crystal & space group & system & method & result \\
\hline
Sr2AgZn4Ga3 & P-4m2 & neutral Zn interstitial, 30-atom cell & PBEsol & electronic DOS in a window of about ±0.4 eV centered on the Fermi energy 0.412 states/eV per atom \\
V$_{5}$S$_{8}$ & No. 12 & P-for-vanadium substitution (P$_{V}$) (site 1 of 3), x_P = 20% & OFR2 & electronic DOS in a window of about ±0.4 eV centered on the Fermi energy 0.422 states/eV per atom; spin polarization near E$_{F}$ 62.29 %; total spin moment per cell 6.969 μB; largest atomic spin magnetic moment 1.684 μB \\